Calculated properties

We ran r2SCAN+rVV10 on α-V2O5 in Pmmn and found that its net magnetic moment μ is 0.0 Bohr magnetons per atom.
When NbSiTe in P4/nmm is calculated with vdW-DF3-opt2, the volume is 21 Å³/atom.
When Au₃K₃P₂ in R-3m is calculated with r2SCAN, without spin-orbit coupling, the conduction-band effective mass is 0.38 m_e.
We ran r2SCAN on vacancy-ordered double perovskite Tl2ZrCl6 in Fm-3m and found that its E_f is -1.8 eV atom⁻¹.
When BeAl2S4 in I-4 is calculated with r2SCAN, the static dielectric constant is 7.
When AlCsAs₂ in P4₂/mnm is calculated with r2SCAN+rVV10, the principal EFG component Vzz at As is 26.61 10²¹ V/m², the asymmetry parameter of the electric field gradient at the arsenic site is 0.31, the zero-field NQR frequency ν_NQR of ⁷⁵As is 101.65 MHz and the ⁷⁵As quadrupole coupling constant is 200.12 MHz.
We ran r2SCAN on Ti₂Cr₂CN₃ in P4/mmm and found that its E_f is -1.1 eV atom⁻¹.
When NiW₃P₄ in R3m is calculated with r2SCAN, the net magnetic moment μ is 0.0 Bohr magnetons per atom.